Relaxed structures from a DFT study of AlH2Cl adsorbed on Al-terminated NiAl(100)

They can include metastable forms and reference structures, such as a clean host or a free molecule. Learned potentials proposed many of the starting structures, and made any amorphous part.

A slab (Al49ClH2Ni36), relaxed in rev-vdW-DF2 with the first 48 atoms held:
88
Lattice="10.3862 0 0 -3.9947 9.5872 0 0 0 25" pbc="T T F"
Al 1.997 0.4 6
Al 5.992 1.198 6
Al -0.399 1.997 6
Al 3.595 2.796 6
Al 7.59 3.595 6
Al 1.198 4.394 6
Al 5.193 5.193 6
Al -1.198 5.992 6
Al 2.796 6.791 6
Al 6.791 7.59 6
Al 0.399 8.389 6
Al 4.394 9.188 6
Ni 0 0 7.44
Ni 3.995 0.799 7.44
Ni 7.989 1.598 7.44
Ni 1.598 2.397 7.44
Ni 5.593 3.196 7.44
Ni -0.799 3.995 7.44
Ni 3.196 4.794 7.44
Ni 7.19 5.593 7.44
Ni 0.799 6.392 7.44
Ni 4.794 7.19 7.44
Ni -1.598 7.989 7.44
Ni 2.397 8.788 7.44
Al 1.997 0.4 8.881
Al 5.992 1.198 8.881
Al -0.399 1.997 8.881
Al 3.595 2.796 8.881
Al 7.59 3.595 8.881
Al 1.198 4.394 8.881
Al 5.193 5.193 8.881
Al -1.198 5.992 8.881
Al 2.796 6.791 8.881
Al 6.791 7.59 8.881
Al 0.399 8.389 8.881
Al 4.394 9.188 8.881
Ni 0 0 10.321
Ni 3.995 0.799 10.321
Ni 7.989 1.598 10.321
Ni 1.598 2.397 10.321
Ni 5.593 3.196 10.321
Ni -0.799 3.995 10.321
Ni 3.196 4.794 10.321
Ni 7.19 5.593 10.321
Ni 0.799 6.392 10.321
Ni 4.794 7.19 10.321
Ni -1.598 7.989 10.321
Ni 2.397 8.788 10.321
Al 1.986 0.42 11.751
Al 5.98 1.189 11.768
Al -0.408 1.998 11.781
Al 3.594 2.784 11.762
Al 7.594 3.61 11.768
Al 1.211 4.376 11.767
Al 5.204 5.199 11.762
Al -1.192 5.989 11.768
Al 2.818 6.787 11.767
Al 6.768 7.592 11.751
Al 0.405 8.384 11.768
Al 4.39 9.196 11.781
Ni 3.968 0.753 13.245
Ni 7.926 1.64 13.242
Ni 5.598 3.192 13.216
Ni 3.239 4.765 13.209
Ni 7.222 5.636 13.244
Ni 0.818 6.379 13.178
Ni -1.643 8.019 13.162
Ni 1.583 2.398 13.303
Ni -0.775 3.997 13.272
Ni 4.787 7.204 13.302
Ni 2.403 8.765 13.272
Ni -3.978 9.576 13.268
Al 2.004 0.413 14.623
Al 5.943 1.188 14.609
Al -0.448 1.987 14.61
Al 3.62 2.785 14.595
Al 7.581 3.645 14.608
Al 1.237 4.416 14.618
Al 5.213 5.174 14.595
Al -1.135 6.009 14.64
Al 2.791 6.747 14.618
Al 6.781 7.579 14.623
Al 0.408 8.324 14.641
Al 4.386 9.236 14.609
H 2.079 0.075 16.287
H 7.122 7.64 16.288
Al -1.504 7.927 16.568
Cl -1.369 7.838 18.687

A slab (Al49ClH2Ni36), relaxed in rev-vdW-DF2 with the first 48 atoms held:
88
Lattice="10.3862 0 0 -3.9947 9.5872 0 0 0 25" pbc="T T F"
Al 1.997 0.4 6
Al 5.992 1.198 6
Al -0.399 1.997 6
Al 3.595 2.796 6
Al 7.59 3.595 6
Al 1.198 4.394 6
Al 5.193 5.193 6
Al -1.198 5.992 6
Al 2.796 6.791 6
Al 6.791 7.59 6
Al 0.399 8.389 6
Al 4.394 9.188 6
Ni 0 0 7.44
Ni 3.995 0.799 7.44
Ni 7.989 1.598 7.44
Ni 1.598 2.397 7.44
Ni 5.593 3.196 7.44
Ni -0.799 3.995 7.44
Ni 3.196 4.794 7.44
Ni 7.19 5.593 7.44
Ni 0.799 6.392 7.44
Ni 4.794 7.19 7.44
Ni -1.598 7.989 7.44
Ni 2.397 8.788 7.44
Al 1.997 0.4 8.881
Al 5.992 1.198 8.881
Al -0.399 1.997 8.881
Al 3.595 2.796 8.881
Al 7.59 3.595 8.881
Al 1.198 4.394 8.881
Al 5.193 5.193 8.881
Al -1.198 5.992 8.881
Al 2.796 6.791 8.881
Al 6.791 7.59 8.881
Al 0.399 8.389 8.881
Al 4.394 9.188 8.881
Ni 0 0 10.321
Ni 3.995 0.799 10.321
Ni 7.989 1.598 10.321
Ni 1.598 2.397 10.321
Ni 5.593 3.196 10.321
Ni -0.799 3.995 10.321
Ni 3.196 4.794 10.321
Ni 7.19 5.593 10.321
Ni 0.799 6.392 10.321
Ni 4.794 7.19 10.321
Ni -1.598 7.989 10.321
Ni 2.397 8.788 10.321
Al 7.575 3.583 11.74
Al 5.181 5.179 11.745
Al -1.199 6.011 11.747
Al 2.015 0.406 11.786
Al 5.976 1.189 11.805
Al -0.382 1.993 11.76
Al 3.595 2.776 11.787
Al 1.196 4.387 11.762
Al 2.789 6.796 11.761
Al 6.801 7.604 11.753
Al 0.4 8.41 11.791
Al 4.4 9.188 11.765
Ni 7.18 5.576 13.148
Ni 8.03 1.602 13.189
Ni -0.842 4.015 13.168
Ni 3.178 4.801 13.233
Ni 0.791 6.373 13.221
Ni 4.807 7.179 13.171
Ni 0.015 0.007 13.292
Ni 1.599 2.398 13.297
Ni 5.574 3.188 13.258
Ni -1.601 8.009 13.283
Ni 2.402 8.785 13.283
Ni 4.027 0.803 13.478
Al 1.946 0.394 14.647
Al -0.434 2.051 14.596
Al 3.573 2.903 14.647
Al 7.583 3.625 14.586
Al 1.137 4.417 14.606
Al 5.217 5.212 14.576
Al -1.243 5.971 14.581
Al 2.833 6.77 14.597
Al 6.779 7.534 14.58
Al 0.423 8.275 14.642
Al 4.424 9.153 14.612
Al 6.191 1.239 14.701
Al 4.312 0.859 16.314
H 3.727 2.624 16.311
H 0.453 8.592 16.308
Cl 2.099 0.418 16.995

A slab (Al49ClH2Ni36), relaxed in rev-vdW-DF2 with the first 48 atoms held:
88
Lattice="10.3862 0 0 -3.9947 9.5872 0 0 0 25" pbc="T T F"
Al 1.997 0.4 6
Al 5.992 1.198 6
Al -0.399 1.997 6
Al 3.595 2.796 6
Al 7.59 3.595 6
Al 1.198 4.394 6
Al 5.193 5.193 6
Al -1.198 5.992 6
Al 2.796 6.791 6
Al 6.791 7.59 6
Al 0.399 8.389 6
Al 4.394 9.188 6
Ni 0 0 7.44
Ni 3.995 0.799 7.44
Ni 7.989 1.598 7.44
Ni 1.598 2.397 7.44
Ni 5.593 3.196 7.44
Ni -0.799 3.995 7.44
Ni 3.196 4.794 7.44
Ni 7.19 5.593 7.44
Ni 0.799 6.392 7.44
Ni 4.794 7.19 7.44
Ni -1.598 7.989 7.44
Ni 2.397 8.788 7.44
Al 1.997 0.4 8.881
Al 5.992 1.198 8.881
Al -0.399 1.997 8.881
Al 3.595 2.796 8.881
Al 7.59 3.595 8.881
Al 1.198 4.394 8.881
Al 5.193 5.193 8.881
Al -1.198 5.992 8.881
Al 2.796 6.791 8.881
Al 6.791 7.59 8.881
Al 0.399 8.389 8.881
Al 4.394 9.188 8.881
Ni 0 0 10.321
Ni 3.995 0.799 10.321
Ni 7.989 1.598 10.321
Ni 1.598 2.397 10.321
Ni 5.593 3.196 10.321
Ni -0.799 3.995 10.321
Ni 3.196 4.794 10.321
Ni 7.19 5.593 10.321
Ni 0.799 6.392 10.321
Ni 4.794 7.19 10.321
Ni -1.598 7.989 10.321
Ni 2.397 8.788 10.321
Al 7.582 3.595 11.748
Al 5.182 5.197 11.748
Al 1.988 0.391 11.757
Al 5.997 1.19 11.752
Al -0.391 2.005 11.76
Al 3.594 2.793 11.774
Al 1.198 4.412 11.785
Al -1.188 6.013 11.774
Al 2.789 6.778 11.788
Al 6.803 7.599 11.762
Al 0.406 8.369 11.774
Al 4.388 9.183 11.773
Ni 3.978 0.771 13.215
Ni 8.013 1.614 13.209
Ni 1.63 2.394 13.228
Ni 5.576 3.209 13.199
Ni -0.837 4.022 13.201
Ni 7.18 5.588 13.187
Ni 4.819 7.177 13.199
Ni 10.366 0.014 13.267
Ni 3.206 4.747 13.289
Ni -1.577 8.016 13.317
Ni 2.381 8.78 13.302
Ni 0.805 6.401 13.368
Al 6.017 1.247 14.537
Al 1.949 0.428 14.605
Al -0.412 2.048 14.588
Al 7.565 3.603 14.601
Al 1.176 4.354 14.627
Al 5.217 5.196 14.603
Al -1.243 5.979 14.614
Al 2.861 6.765 14.614
Al 6.784 7.57 14.591
Al 4.394 9.186 14.621
Al 3.651 2.784 14.727
Al 0.411 8.415 14.662
H 1.943 0.501 16.308
Al 3.342 1.406 16.9
Cl 0.489 8.886 16.96
H 3.06 1.639 18.449

A slab (Al49ClH2Ni36), relaxed in rev-vdW-DF2 with the first 48 atoms held:
88
Lattice="10.3862 0 0 -3.9947 9.5872 0 0 0 25" pbc="T T F"
Al 1.997 0.4 6
Al 5.992 1.198 6
Al -0.399 1.997 6
Al 3.595 2.796 6
Al 7.59 3.595 6
Al 1.198 4.394 6
Al 5.193 5.193 6
Al -1.198 5.992 6
Al 2.796 6.791 6
Al 6.791 7.59 6
Al 0.399 8.389 6
Al 4.394 9.188 6
Ni 0 0 7.44
Ni 3.995 0.799 7.44
Ni 7.989 1.598 7.44
Ni 1.598 2.397 7.44
Ni 5.593 3.196 7.44
Ni -0.799 3.995 7.44
Ni 3.196 4.794 7.44
Ni 7.19 5.593 7.44
Ni 0.799 6.392 7.44
Ni 4.794 7.19 7.44
Ni -1.598 7.989 7.44
Ni 2.397 8.788 7.44
Al 1.997 0.4 8.881
Al 5.992 1.198 8.881
Al -0.399 1.997 8.881
Al 3.595 2.796 8.881
Al 7.59 3.595 8.881
Al 1.198 4.394 8.881
Al 5.193 5.193 8.881
Al -1.198 5.992 8.881
Al 2.796 6.791 8.881
Al 6.791 7.59 8.881
Al 0.399 8.389 8.881
Al 4.394 9.188 8.881
Ni 0 0 10.321
Ni 3.995 0.799 10.321
Ni 7.989 1.598 10.321
Ni 1.598 2.397 10.321
Ni 5.593 3.196 10.321
Ni -0.799 3.995 10.321
Ni 3.196 4.794 10.321
Ni 7.19 5.593 10.321
Ni 0.799 6.392 10.321
Ni 4.794 7.19 10.321
Ni -1.598 7.989 10.321
Ni 2.397 8.788 10.321
Al 6 1.199 11.748
Al 4.406 9.184 11.748
Al 1.998 0.381 11.786
Al -0.399 2.001 11.774
Al 3.587 2.789 11.76
Al 7.585 3.604 11.752
Al 1.208 4.403 11.757
Al 5.2 5.197 11.773
Al -1.205 6.013 11.774
Al 2.784 6.782 11.762
Al 6.798 7.603 11.787
Al 0.388 8.368 11.774
Ni 4.034 0.772 13.201
Ni 8.006 1.585 13.198
Ni 1.565 2.4 13.226
Ni 5.57 3.18 13.21
Ni -0.783 4.023 13.214
Ni 4.768 7.204 13.197
Ni 2.407 8.793 13.185
Ni -0.011 0.046 13.289
Ni 3.216 4.78 13.268
Ni 7.207 5.599 13.301
Ni 0.778 6.366 13.318
Ni -1.603 7.98 13.37
Al 7.566 3.547 14.537
Al 2.02 0.44 14.627
Al 6.017 1.19 14.601
Al 3.608 2.746 14.587
Al 1.247 4.364 14.604
Al 5.194 5.196 14.62
Al 2.805 6.812 14.591
Al 6.726 7.614 14.614
Al 0.445 8.404 14.614
Al 4.37 9.185 14.604
Al -0.454 2.009 14.727
Al -1.211 5.966 14.663
H 1.251 4.292 16.307
Al -0.15 3.39 16.898
Cl -1.285 5.499 16.959
H 0.133 3.161 18.447

A slab (Al49ClH2Ni36), relaxed in rev-vdW-DF2 with the first 48 atoms held:
88
Lattice="10.3862 0 0 -3.9947 9.5872 0 0 0 25" pbc="T T F"
Al 1.997 0.4 6
Al 5.992 1.198 6
Al -0.399 1.997 6
Al 3.595 2.796 6
Al 7.59 3.595 6
Al 1.198 4.394 6
Al 5.193 5.193 6
Al -1.198 5.992 6
Al 2.796 6.791 6
Al 6.791 7.59 6
Al 0.399 8.389 6
Al 4.394 9.188 6
Ni 0 0 7.44
Ni 3.995 0.799 7.44
Ni 7.989 1.598 7.44
Ni 1.598 2.397 7.44
Ni 5.593 3.196 7.44
Ni -0.799 3.995 7.44
Ni 3.196 4.794 7.44
Ni 7.19 5.593 7.44
Ni 0.799 6.392 7.44
Ni 4.794 7.19 7.44
Ni -1.598 7.989 7.44
Ni 2.397 8.788 7.44
Al 1.997 0.4 8.881
Al 5.992 1.198 8.881
Al -0.399 1.997 8.881
Al 3.595 2.796 8.881
Al 7.59 3.595 8.881
Al 1.198 4.394 8.881
Al 5.193 5.193 8.881
Al -1.198 5.992 8.881
Al 2.796 6.791 8.881
Al 6.791 7.59 8.881
Al 0.399 8.389 8.881
Al 4.394 9.188 8.881
Ni 0 0 10.321
Ni 3.995 0.799 10.321
Ni 7.989 1.598 10.321
Ni 1.598 2.397 10.321
Ni 5.593 3.196 10.321
Ni -0.799 3.995 10.321
Ni 3.196 4.794 10.321
Ni 7.19 5.593 10.321
Ni 0.799 6.392 10.321
Ni 4.794 7.19 10.321
Ni -1.598 7.989 10.321
Ni 2.397 8.788 10.321
Al 1.998 0.402 11.75
Al 6.001 1.216 11.763
Al -0.397 2.013 11.763
Al 3.609 2.795 11.778
Al 7.603 3.604 11.793
Al 1.19 4.404 11.767
Al 5.197 5.192 11.763
Al -1.22 5.98 11.789
Al 2.787 6.793 11.754
Al 6.789 7.575 11.761
Al 0.398 8.373 11.77
Al 4.394 9.178 11.753
Ni 3.998 0.777 13.222
Ni 8.028 1.576 13.234
Ni 1.612 2.426 13.21
Ni 3.198 4.784 13.237
Ni -1.614 8.005 13.215
Ni 2.395 8.823 13.198
Ni 6.387 9.583 13.169
Ni 5.601 3.225 13.29
Ni -0.75 3.998 13.332
Ni 7.128 5.595 13.323
Ni 0.75 6.359 13.3
Ni 4.798 7.165 13.267
Al 2.765 6.839 14.515
Al 1.975 0.41 14.591
Al 6.016 1.196 14.601
Al -0.358 1.953 14.607
Al 7.619 3.565 14.618
Al -1.255 6.016 14.634
Al 6.791 7.64 14.603
Al 0.391 8.399 14.614
Al 4.404 9.171 14.603
Al 3.621 2.697 14.655
Al 1.26 4.385 14.681
Al 5.138 5.187 14.666
H 1.527 4.457 16.385
Al 3.027 3.606 16.929
Cl 4.7 5.309 16.986
H 2.703 3.343 18.463

A slab (Al49ClH2Ni36), relaxed in rev-vdW-DF2 with the first 48 atoms held:
88
Lattice="10.3862 0 0 -3.9947 9.5872 0 0 0 25" pbc="T T F"
Al 1.997 0.4 6
Al 5.992 1.198 6
Al -0.399 1.997 6
Al 3.595 2.796 6
Al 7.59 3.595 6
Al 1.198 4.394 6
Al 5.193 5.193 6
Al -1.198 5.992 6
Al 2.796 6.791 6
Al 6.791 7.59 6
Al 0.399 8.389 6
Al 4.394 9.188 6
Ni 0 0 7.44
Ni 3.995 0.799 7.44
Ni 7.989 1.598 7.44
Ni 1.598 2.397 7.44
Ni 5.593 3.196 7.44
Ni -0.799 3.995 7.44
Ni 3.196 4.794 7.44
Ni 7.19 5.593 7.44
Ni 0.799 6.392 7.44
Ni 4.794 7.19 7.44
Ni -1.598 7.989 7.44
Ni 2.397 8.788 7.44
Al 1.997 0.4 8.881
Al 5.992 1.198 8.881
Al -0.399 1.997 8.881
Al 3.595 2.796 8.881
Al 7.59 3.595 8.881
Al 1.198 4.394 8.881
Al 5.193 5.193 8.881
Al -1.198 5.992 8.881
Al 2.796 6.791 8.881
Al 6.791 7.59 8.881
Al 0.399 8.389 8.881
Al 4.394 9.188 8.881
Ni 0 0 10.321
Ni 3.995 0.799 10.321
Ni 7.989 1.598 10.321
Ni 1.598 2.397 10.321
Ni 5.593 3.196 10.321
Ni -0.799 3.995 10.321
Ni 3.196 4.794 10.321
Ni 7.19 5.593 10.321
Ni 0.799 6.392 10.321
Ni 4.794 7.19 10.321
Ni -1.598 7.989 10.321
Ni 2.397 8.788 10.321
Al 2.01 0.409 11.768
Al 6.004 1.178 11.751
Al -0.395 1.989 11.78
Al 3.59 2.801 11.767
Al 7.613 3.592 11.751
Al 1.179 4.399 11.767
Al 5.186 5.195 11.768
Al -1.21 5.987 11.761
Al 2.784 6.808 11.767
Al 6.787 7.575 11.769
Al 0.401 8.401 11.761
Al 4.404 9.186 11.78
Ni 4.023 0.844 13.243
Ni 5.638 3.166 13.165
Ni 3.178 4.805 13.181
Ni 7.158 5.549 13.245
Ni 0.755 6.42 13.208
Ni -1.602 7.993 13.218
Ni -3.931 9.546 13.244
Ni 7.975 1.607 13.268
Ni 1.593 2.422 13.273
Ni -0.791 3.982 13.296
Ni 4.77 7.184 13.274
Ni 2.412 8.786 13.298
Al 2.047 0.411 14.609
Al 5.987 1.182 14.622
Al -0.389 1.951 14.609
Al 3.589 2.858 14.637
Al 7.604 3.605 14.622
Al 1.202 4.44 14.619
Al 5.131 5.174 14.643
Al -1.218 6.01 14.595
Al 2.755 6.769 14.62
Al 6.801 7.54 14.609
Al 0.376 8.399 14.595
Al 4.442 9.196 14.609
H 5.909 1.52 16.288
H 7.266 3.546 16.29
Al 5.504 3.258 16.568
Cl 5.368 3.329 18.687
